PBEsol on HSE06 geometries run on HfO2 (Pca21), Ti on Hf's site next to interstitial H, charge 0, spin 1/2, about C1 symmetry, nucleus: O with 1 H at 0.97 Å, 1 Ti at 2.15 Å and 2 Hf at 2.25 to 2.29 Å, 2.15 Å from the atom with the most spin (remark: the electron may be partly the host's own) finished: ¹⁷O isotropic hyperfine coupling constant = 3.34 MHz, axial component of the ¹⁷O hyperfine tensor, (A∥ − A_iso)/2 = -1.26 MHz, ¹⁷O quadrupolar coupling constant C_Q = -5.49 MHz, N↑ − N↓ in the atom's Voronoi cell = 0.009 electrons